Simulation summary

At the DFT-PBE level, Co2AgPd (P-6m2, #187) shows an a-axis lattice constant of 2.700 Å, a lattice constant c of 26.53 Å, a density of 9.876 g/cm^3, a nearest-neighbor distance averaged over all atoms of 2.659 Å, a distance from palladium to the closest atom in its first coordination shell of 2.625 Å and a longest Pd–neighbour distance in the first coordination sphere of 2.700 Å.

At the DFT (LDA) level, ZrSnGeSi3N8 (R3m, #160) (under uniaxial strain of +2.4% in the [0001] direction) shows a calculated E_g of 0.79 eV.